We ran r2SCAN on L10 PdAu (remark: doubtful: it includes the strain energy of another functional's geometry) and found that its energy of mixing from Pd and Au in the Fm-3m structure is -96.13 meV/atom.
When L12 PdAu3 is calculated with PBEsol (remark: doubtful: it includes the strain energy of another functional's geometry), the energy of mixing from Pd and Au in the Fm-3m structure is -76.38 meV/atom.